* monoclinic gallium aluminum nitride (GaAl7N8) in Cm, C interstitial defect (C_i), an ordered alloy: HSE06 (remark: a lower state may be missing; the host's gap may be too narrow; this method missed its lab check) (4+/2+) transition level above the valence band 0.84 eV, (4+/2+) transition level below the conduction band 4.39 eV, (2+/+) double donor level above the valence band 1.99 eV, (2+/+) double donor level below the conduction band 3.24 eV, (+/0) donor level above the valence band 2.83 eV, (+/0) donor level below the conduction band 2.40 eV
* gas-phase ion-pair formation e⁻ + AlCl3(NCMe) → AlCl3⁻ + MeCN⁺ + e⁻, NCMe: acetonitrile: ωB97M-V//ωB97X-D3(BJ) (remark: not checked against measurements) thermodynamic threshold (T = 0 K) 11.84 eV
* bare (001) surface of C54-TiSi2, surface Ti atom (bonded to 6 Si, and to N of the adsorbate; 0.1 Å below the adsorbate-free surface's top heavy atom) beside reacted NO (split into N (on Si and Ti) and O (on Si and Ti)), coverage 0.64 per nm²: r2SCAN ΔSCF on r2SCAN+rVV10 geometries (remark: its lab check passed, but had no case like this; the thin slab distorts; the surface is metastable, as it has a lower form; other products may be lower) Ti 2p3/2 chemical shift referenced to the substrate's own Ti 2p3/2 line 0.55 eV, initial-state component of the Ti 2p3/2 binding energy shift with respect to the substrate line 0.96 eV, final-state (screening) contribution to the Ti 2p3/2 binding energy shift from the substrate line -0.41 eV
* aqueous conversion of [Cu(C3H4N2)(OH)] (linear, singlet, ligand bound by 1 ring N, protonated at ring N) to [Cu(C3H3N2)(H2O)2] (T-shaped, singlet, ligand bound by 1 ring N), balanced by liquid water; ligand, in any protonation state: imidazole: ωB97M-V/SMD//B3LYP-D4 with no outer waters (remark: not checked against measurements) standard Gibbs free energy change at 25 °C 32.7 kJ mol⁻¹
* amorphous indium-gallium oxide (3:1 In:Ga), In atom (neighbours O at 2.09, 2.13, 2.19, 2.28, 2.36 and 2.38 Å; nearest metal In at 3.10 Å; 4.92 Å from the defect) at an O vacancy (charge +1; the missing O was bonded to 1 In and 2 Ga; nearest metals Ga at 1.7 Å, In at 2.1 Å, Ga at 2.1 Å, Ga at 3.2 Å and In at 3.2 Å): r2SCAN (remark: not checked against measurements; a learned potential made the glass; this method's Ga and In couplings were 30 to 70% too small in two measured radicals; the isotropic part lacks core polarization; this form is never the stable one in HSE06) ¹¹⁵In isotropic hyperfine coupling constant 96.0 MHz, principal hyperfine parameter A_ii of ¹¹⁵In (smallest in magnitude) 93.0 MHz, principal ¹¹⁵In hyperfine coupling constant of intermediate magnitude 94.0 MHz, largest-magnitude principal value of the ¹¹⁵In hyperfine tensor 101 MHz
* cubic germanium in Fd-3m, under a constant hydrostatic pressure of 4 GPa, in tension along [111], other stresses relaxed, stress and strain counted from the hydrostatic state: r2SCAN (remark: on a k-mesh that may miss the band edges) calculated bandgap under a tensile strain of 12.5% 0.00 eV, calculated bandgap under a tensile strain of 15% 0.00 eV, calculated bandgap under a tensile strain of 17.5% 0.00 eV, calculated bandgap under a tensile strain of 20% 0.00 eV, calculated bandgap under a tensile strain of 22.5% 0.00 eV, calculated bandgap under a tensile strain of 25% 0.00 eV
* underdense amorphous InGaZnO4 of density 5.53 g/cm³, O atom (neighbours Ga at 1.87 Å (which has 4 O), Zn at 1.88 Å (4 O), Ga at 2.07 Å (5 O), Zn at 2.20 Å (4 O)), defect-free, quenched sample 2, 1 eV broadening, energy scale calibrated to ZnO's measured peak: r2SCAN with a full core hole (remark: not checked against measurements; a learned potential made the glass) maximum cross-section σ_max of the 1st of 2 O K-edge absorption peaks 1.29 Mb, O K-edge XAS peak cross-section (peak 2 of 2) 0.54 Mb
* 3R-molybdenum disulfide in R3m, Al interstitial defect (Al_i): DD-RSH-CAM (remark: a lower state may be missing; a less sure level; this method missed its lab check) (2+/+) double donor level above the valence band 0.46 eV, (2+/+) double donor level below the conduction band 0.92 eV
* methylated silica glass (SiCOH) with three Si atoms for every two methyl groups (simulation cell Si27C18O45H54), reaction Si-O + H2O → Si-OH + H-O of one molecule with one Si-O bond, at one 1.63 Å bond picked as typical, with the attacked Si bonded to 3 O and 1 C, and the leaving O to 2 Si at an angle of 145° to the bond: rev-vdW-DF2 on r2SCAN+rVV10 geometries (remark: not checked against measurements; the glass is a bond-switching model) ΔE(free molecule + empty glass → pre-reaction complex) -0.41 eV
* 4H-SiC in P63mc, N on C's site next to interstitial H, on the quasi-cubic site of C, net spin 0 μB at charge +2 and 1 μB at charge +1: DD-r2SCAN (remark: it has rearranged away from the named sites; one charge is never the lowest (negative U); the pair isn't bound at some charges) (2+/+) double donor level above the valence band 2.05 eV, (2+/+) double donor level below the conduction band 1.45 eV
* gas-phase silylation Ti(N(CH3)2)3Cp + SiH4 → Ti(N(CH3)2)3(SiH3) + CpH: ωB97M-V//ωB97X-D3(BJ) (remark: not checked against measurements) 298 K activation enthalpy for the singlet channel measured from the separated-reactant asymptote 243.5 kJ mol⁻¹
* gaseous NiCl2(AsH3), name: (arsine)dichloronickel: ωB97M-V//ωB97X-D3(BJ) energy change on structural relaxation of the anion after vertical electron attachment -0.18 eV
* the reaction Al(N(CH3)2)2Br* → Al(N(CH3)2)2* + Br* on Al-terminated Al3Ti(110): rev-vdW-DF2 r(Al···Br) of the scissile bond in the transition structure 3.15 Å, TS imaginary mode frequency with a frozen slab (absolute value) 41 cm⁻¹, net Bader charge of the adsorbate at the transition state -1.40 e, ZPE difference between transition state and initial state -0.03 eV
* gaseous ReOCl3⁺, cation of: trichlorooxorhenium: ωB97M-V//ωB97X-D3(BJ) GS spin multiplicity 2
* gas-phase negative ion formation via e⁻ + ReI3 → ReI2 + I⁻: CCSD(T)//ωB97X-D3(BJ) (remark: not checked against measurements) thermodynamic threshold (T = 0 K) -0.93 eV
* a-Al2O3 slab with 7.2 surface OH per nm², full inhibitor layer of hexanethiol (bound by HexSH + OH* → C6H13S* + H2O), 1.11 nm² cell, 4.5 molecules per nm²: rev-vdW-DF2//r2SCAN+rVV10 (remark: r2SCAN+rVV10 missed its lab check on layers' densities and losses; one patch of a glass that a learned potential made; the slab has a lower form) layer-averaged reaction energy per molecule -0.07 eV, reaction energy of putting back the most weakly held molecule -0.11 eV
* wurtzite ZnO in P63mc, interstitial Hf, in the lowest form on its migration path: PBEsol (remark: not checked against measurements) lowest eigenvalue of the elastic dipole tensor in charge state +4, with the Fermi level at the VBM (positive for lattice expansion) 21.9 eV, P_2 (principal elastic dipole components ordered P_1 ≤ P_2 ≤ P_3, positive = expansive), q = +4, E_F = E_VBM 30.8 eV, maximum eigenvalue of the elastic dipole tensor P_ij for q = +4 and E_F = E_VBM (positive = expansive) 32.9 eV
* the reactant complex of the gas-phase addition WOF4 + NH3 → W(NH2)(OH)F4, singlet: PBE0-D3(BJ)//ωB97X-D3(BJ) (remark: not checked against measurements) 298 K enthalpy referenced to the isolated reactants -67.5 kJ mol⁻¹
* splitting of Al(OH)2(H2O)-NHAl(OH)2(H2O) (model cluster for AlN) at its Al–N bond by aqueous HF with two etchant molecules taking part, 3 further explicit waters, etchant at 1 mol/L, its parts already together, a path on which the metal first binds the new group: ωB97M-V/C-PCM//B3LYP-D4 (remark: this method missed its lab check; the change with temperature is unreliable; rough, as its top isn't a saddle; the metal has fewer neighbors than in many solids, so may react far more easily than its film; the metal may hold too few waters; ωB97M-V's barriers on metals are below measured ones; forms with a further bridge, which can be much lower, were left out) log10 of the per-bond transition state theory rate in s⁻¹ at 80 °C with 1 M preformed etchant complex 4.7
* Σ73 (981)[-111] symmetric tilt grain boundary in fcc Al: PBEsol + Landauer transport (remark: the same calculation in r2SCAN missed its lab check; a lower structure may exist; may depend on the cell's size) resistance-area product 0.209 fΩ m², average reflection probability R 23.3 %, area-normalised Landauer conductance, G/A 1.114 ×10¹⁵ S/m²
* anatase (TiO2)_8 containing 5 substitutional Hf at Ti positions, one quasi-random cell, stress-free, space group P2, the ideal anatase cell's axes a ≤ b: LDA (remark: the same calculation in r2SCAN+rVV10 missed its lab check) soft-mode frequency (E ∥ a) 245 cm⁻¹, ω_soft (E ∥ b) 245 cm⁻¹, soft-mode frequency along the c axis 317 cm⁻¹, soft-mode fraction of the ionic dielectric constant along a 0.16, soft-mode dielectric strength normalised to the sum over all polar phonons (E ∥ b) 0.16, soft-mode dielectric strength normalised to the sum over all polar phonons (E ∥ c) 0.41
* gaseous tetramethoxotin (Sn(OMe)4), Sn atom (bonded to 4 O), isolated molecule: r2SCAN ΔSCF on r2SCAN+rVV10 geometries core-level Sn 3d5/2 binding-energy shift (relative to Sn bonded to 4 C in gaseous SnMe4) 1.56 eV, initial-state part of the Sn 3d5/2 shift (relative to Sn bonded to 4 C in gaseous SnMe4) 1.25 eV, final-state (screening) part of the Sn 3d5/2 shift (relative to Sn bonded to 4 C in gaseous SnMe4) 0.31 eV
* a-TiO2 slab with 4.1 surface OH per nm², reaction O-H* + Ru(tmm)(CO)3 → O-Ru(CO)3(tmm·H)* (Ru(tmm)(CO)3 = tricarbonyl(trimethylenemethane)ruthenium) at a full inhibitor layer of 3-hexyne (bound by hexyne + H* → C6H11*; 2.7 per nm²), less one molecule per cell,, 1.46 nm² cell: ωB97M-V//r2SCAN+rVV10 (remark: not checked against measurements; one patch of a glass that a learned potential made) energy change of reaction from isolated reactants to adsorbed products -0.84 eV
* the Σ67 (337)[1-10] symmetric tilt grain boundary in fcc Ir: r2SCAN radius of the largest empty sphere, measured to the nearest atom center 2.12 Å